{"formula": "SiO2(101) (α-cristobalite, 4.9 single silanols/nm²)", "case": "reaction O-ZrCl3* + H → O-ZrCl2* + HCl (ligand's removal by a hydrogen atom; following O-H* + ZrCl4 → O-ZrCl3* + HCl; the grafted Zr is bonded to one O and one OH of the surface), lateral cell size 1.63 nm²", "xc": "RPBE//r2SCAN+rVV10", "remark": "not checked against measurements; no other adsorption site was searched", "adsorption energy E_ads of the reactant (negative = exothermic) [eV]": 0.04}
{"formula": "Si0.5Ge0.5(100)-(2×1) surface, each dimer atom capped by one H", "case": "etch step Cl2(g) → Cl (on a further Ge) + Cl (on a further Si), with the surface's Si-Ge parted (the first reaction of Cl2 near the Si-Ge dimer bond of (*Ge)2(*GeH)SiH), site with one Ge atom initially bonded to one H (1.54 Å) and three Si (2.40, 2.41, 2.44 Å), 1.22 nm² surface cell", "xc": "rev-vdW-DF2//r2SCAN+rVV10", "remark": "not checked against measurements; one random arrangement of the alloy", "E_ads before reaction (negative = bound) [eV]": -0.26, "energy change from the separated reactants to the product [eV]": -3.03}
{"formula": "Si(100)-(2×1) surface with every surface dimer terminated by one H per atom", "case": "etch step (*Ge)(*Si)(*SiH)SiF + HF(g) → (*Ge)(*SiH)SiF2 + *SiH (HF breaking the Si-Si back bond; Ge in place of one of the site's Si neighbours), A = 1.18 nm² per surface cell", "xc": "RPBE//r2SCAN+rVV10", "remark": "not checked against measurements", "E_ads before reaction (negative = bound) [eV]": -0.06, "energy change from the separated reactants to the product [eV]": -0.38}